Computed values

We ran r2SCAN with HSE06 band edges on N on O's site in Ge(SeO3)2 (P21/c) (site 4e at 0.28 0.16 0.98) and found that its emission FWHM at 300 K for electron capture in charge state 0 is 0.68 eV.
When a statistically disordered mixed crystal of Fe0.75Rh0.25Ga3 (#136) is calculated with r2SCAN meta-GGA, the mean magnitude of m_s(Fe) inside atomic spheres is 0.82 μ_B and the mean magnitude of m_s(Rh) inside atomic spheres is 0.06 μ_B.